Calculated properties

crystal  case  method  restoring force on the molybdenum atom at t = 137.67 fs [eV/Å]  restoring force on the molybdenum atom at t = 176.9 fs [eV/Å]  restoring force on the molybdenum atom at t = 225.93 fs [eV/Å]
initially bare Mo(110), then modified (added F: 1.2 per nm²)  recoil ejection of Mo from the surface, kick along the outward normal to the Mo atom, which has 10 Mo-Mo and 1 Mo-F bonds to the surface and lies 1.48 Å below the highest atom, 0.84 nm² cell at 0 K, one trajectory after a recoil of 8.21 eV  r²SCAN molecular dynamics  1.00  0.57  0.30